First-principles data

Within PBEsol on HSE06 geometries, Zn-site Al paired with the Zn vacancy (Al_Zn–V_Zn) in wurtzite ZnO (space group P63mc, no. 186) (charge +1, spin 1, about Cs symmetry, nucleus: Zn with 4 O at 1.93 to 2.01 Å, 2.01 Å from the atom with the most spin, mean of 2 alike) is found to have a ⁶⁷Zn electric quadrupole coupling e²qQ/h of 8.49 MHz and a ∫(ρ↑ − ρ↓) dV over the atom's Voronoi cell of 0.020 electrons.